crystal, symmetry, theory, result
distrontium silicide, P6₃/mmc, DFT (r2SCAN), solar absorptance αs (opaque) 56 %; light transmittance τv of a 10 nm layer 25 %; spectral width of the indefinite-permittivity range 0.00 eV; average interband ε₂ between 800 and 2500 nm 7.4
Cs₂PbCu₂Cl₆, C2/m, r²SCAN+rVV10, main component Vzz of the EFG tensor at Cs 0.82 ×10²¹ V/m²; cesium electric field gradient (EFG) asymmetry parameter 0.73; magnitude of e²qQ/h at the Cs site 0.068 MHz; position of the highest-frequency peak in the cesium NQR spectrum 0.014 MHz; main component Vzz of the EFG tensor at Pb -5.45 ×10²¹ V/m²; lead electric field gradient (EFG) asymmetry parameter 0.51